{"formula": "isolated Ru adatom on one Ta layer pseudomorphic with Mo(110)", "xc": "PBEsol", "remark": "the same calculation in r2SCAN+rVV10 missed its lab check on metal adatoms; the added element's arrangement is assumed", "adsorption energy from the free atom (negative if bound) [eV]": -7.450}
{"formula": "single cobalt adatom on Ru(0001) whose surface layer is a quarter Sn", "xc": "r²SCAN+rVV10", "remark": "this method missed its lab check on metal adatoms; the slab's magnetism may be an artefact; the added element's arrangement is assumed", "adsorption energy from the free atom (negative if bound) [eV]": -3.662}
{"formula": "single copper adatom on copper (100) with molybdenum on a quarter of the top-layer lattice sites", "xc": "PBEsol", "remark": "the same calculation in r2SCAN+rVV10 missed its lab check on metal adatoms; the added element's arrangement is assumed", "adsorption energy from the free atom (negative if bound) [eV]": -3.631}
{"formula": "single copper adatom on W(110) whose surface layer is a quarter Ta", "xc": "r²SCAN+rVV10", "remark": "this method missed its lab check on metal adatoms; the added element's arrangement is assumed", "adsorption energy from the free atom (negative if bound) [eV]": -3.980}
{"formula": "a single Cu adatom on Ir(100)", "xc": "r²SCAN+rVV10", "remark": "this method missed its lab check on metal adatoms", "adsorption energy from the free atom (negative if bound) [eV]": -4.459}